Simulation summary

Formula & Symmetry & Functional & Remark & CBM effective mass [m_0] \\
\hline
KCoSe$_{2}$ & R3m & BLYP & - & 0.43 \\
Cs$_{2}$CdGeCl$_{6}$ & Fm-3m & r2SCAN & - & 0.32 \\
B$_{2}$NP & P-4m2 & PBEsol & doubtful: the gap is so narrow that the bands may be inverted & 0.23 \\
KAg2PO4 & I-42m & HSE06 & - & 0.43 \\